Calculated properties

Zr$_{3}$SnO$_{8}$ (I$\bar{4}$2m), p-type carriers by HSE06 + SOC -> (PF/τ)_max (300 K) 25 ×10¹⁰ W/(m K² s), (PF/τ)_max (600 K) 46 ×10¹⁰ W/(m K² s), (PF/τ)_max (900 K) 51 ×10¹⁰ W/(m K² s)
BaV$_{10}$O$_{15}$ (Cmce), O 1s, reference: IrO2, in space group 136 by r²SCAN -> binding energy with respect to the top of the valence band 530.33 eV, core-level shift 0.33 eV, core-level shift in the initial-state approximation -0.57 eV, screening contribution to ΔE$_{B}$ 0.89 eV
Ca$_{2}$MgS$_{3}$ (P$\bar{3}$m1) by HSE -> high-frequency dielectric constant ε$_{∞}$ 4.66, refractive index (RI) 2.16, optical birefringence 0.003, reflectance R (hν < E$_{g}$) 0.134, optical polarizability 16.7 Å³ per formula unit
langasite-type La$_{3}$Ga$_{5}$SnO$_{14}$, p-type carriers by r2SCAN + SOC -> (PF/τ)_max (300 K) 13 ×10¹⁰ W/(m K² s), (PF/τ)_max (600 K) 16 ×10¹⁰ W/(m K² s), (PF/τ)_max (900 K) 15 ×10¹⁰ W/(m K² s)
Na2MgSiO4 (Pna21) by r²SCAN -> average vibrational frequency of the sodium atoms 200 cm-1, average vibrational frequency of the magnesium atoms 374 cm-1, average vibrational frequency of the silicon atoms 584 cm-1, average vibrational frequency of the oxygen atoms 473 cm-1
Ni$_{3}$O$_{4}$ (Cmmm) by r2SCAN+U -> E$_{f}$ -1.06 eV atom⁻¹
TlCuAsO$_{4}$ (C2/c), T/K = 300 by r²SCAN -> median group velocity v$_{g}$ of the heat carriers in the most thermally resistive direction 0.80 km s⁻¹, median relaxation time τ of the heat carriers in the most thermally resistive direction 6.5 ps
CoTaTe$_{2}$ (P3m1), T/K = 300 by r2SCAN+rVV10 -> frequency at 50% cumulative lattice thermal conductivity for 100 nm grains 64 cm-1, frequency at 90% cumulative lattice thermal conductivity for 100 nm grains 101 cm-1
Ga7AlP8 (F-43m) by r²SCAN (remark: signs depend on the cell's orientation) -> second-order NLO tensor element d$_{14}$ -38.4 pm/V
Ca$_{3}$SeO$_{6}$ (R$\bar{3}$), p-type carriers by r2SCAN + SOC -> (PF/τ)_max (300 K) 14 ×10¹⁰ W/(m K² s), (PF/τ)_max (600 K) 21 ×10¹⁰ W/(m K² s), (PF/τ)_max (900 K) 21 ×10¹⁰ W/(m K² s)
Ag$_{2}$MgGeS$_{4}$ (I$\bar{4}$) by r²SCAN -> phonon cut-off frequency ν$_{max}$ 411 cm-1, maximum ω$_{LO}$(Γ) 411 cm-1, average phonon frequency ⟨ω⟩ 200 cm-1, Debye temp. (from avg. phonon frequency) 383 K, largest gap in the phonon spectrum 22 cm-1, ZPE 37.2 meV/atom
Ca$_{3}$Zn$_{3}$Te$_{2}$O$_{12}$ (Ia$\bar{3}$d) by r²SCAN -> average second-order on-site IFC of Ca atoms 119 N/m, average second-order on-site IFC of Zn atoms 202 N/m, average second-order on-site IFC of Te atoms 738 N/m, average second-order on-site IFC of O atoms 227 N/m
SrAuAl (P2$_{1}$3) by PBEsol + SOC -> TCR at 300 K 0.35 % per K, electrical resistivity at 77 K 9.7 μΩ·cm, 8 nm wire resistivity at 300 K along the best of three axes 95 μΩ·cm, current-weighted electron mean free path at 300 K 10 nm, Drude relaxation time at 300 K 20 fs, electronic contribution to the thermal conductivity at 300 K (Wiedemann–Franz law) 15 W/m-K
stannite Cu2HgGeS4 (I-42m) by r2SCAN + SOC (remark: The undoped crystal's own electrons and holes change the coefficient by 10 μV/K or more up to 10¹⁹ per cm³ at 600 K and up to 10²⁰ at 900 K, and the second set's often at heavier doping and lower temperature too. Those values, of which some even have their sign reversed, hang on the gap, and on giving electrons and holes the same relaxation time. r2SCAN usually makes a gap too narrow. HSE06 gives these bands a gap of 1.09 eV) -> relaxation-time-normalized electrical conductivity of the undoped crystal parallel to the a axis at 300 K 0.0048 ×10¹⁸ per Ω m s, relaxation-time-normalized electrical conductivity of the undoped crystal parallel to the a axis at 600 K 0.24 ×10¹⁸ per Ω m s, relaxation-time-normalized electrical conductivity of the undoped crystal parallel to the a axis at 900 K 1.1 ×10¹⁸ per Ω m s, intrinsic c-axis conductivity per unit relaxation time (σ$_{c}$/τ) at T = 300 K 0.0056 ×10¹⁸ per Ω m s, intrinsic c-axis conductivity per unit relaxation time (σ$_{c}$/τ) at T = 600 K 0.27 ×10¹⁸ per Ω m s, intrinsic c-axis conductivity per unit relaxation time (σ$_{c}$/τ) at T = 900 K 1.1 ×10¹⁸ per Ω m s
Cd$_{2}$ZnSe$_{2}$S (Cmc2$_{1}$) by r²SCAN -> n (E ∥ a) 2.473, n$_{b}$ 2.454, refractive index for light polarized along the c axis 2.461
barium thioaluminate (I422), T/K = 600 by r2SCAN+rVV10 -> median free path of the heat carriers 6.8 nm, median speed of heat-carrying phonons 2.7 km s⁻¹, median τ of heat-carrying phonons 2.8 ps